DFT results

| crystal | space group | system | method | remark | result |
|---|---|---|---|---|---|
| MnAuSe4 | P2/m | - | DFT (PBEsol) | - | density of states within about 0.4 eV of the Fermi level 0.398 states/eV per atom; spin polarisation near the Fermi level -48.91 %; shear modulus (Hill average) 29.68 GPa; Young's modulus (Hill average) 72.50 GPa; largest spin moment on one atom 2.216 μB; Poisson's ratio (Hill average) 0.221 |
| ZrNiGe(001) surface | Pnma | 10.9 Å film | r2SCAN meta-GGA | - | mean distance to the nearest neighbour 2.502 Å; distance between the film's outermost nuclei 9.761 Å; shortest distance between two atoms 2.336 Å |
| CoNiCu3 | R3m | (11-20) surface, 3.7 Å film | HSE06 hybrid DFT | doubtful | work function 4.27 eV |
| NaLiSn2Br6 | R3 | Sb substituting for Sn (site 1 of 2), 1 in 6 | HSE06 hybrid DFT | - | theoretical widest gap near the Fermi level 1.954 eV; theoretical gap between filled and empty levels 0.457 eV; net spin moment of the cell 1 μB; largest spin moment on one atom 0.536 μB |